Crystal, Symmetry, Theory, Volume [Å3/atom]
Sr₃PbO₄, Pm3̄m, DFT-PBEsol, 17